crystal; symmetry; functional; E − E(I4 ordering) [meV/atom]
Sr2TaNbN2O4; #100; HSE06; -0.136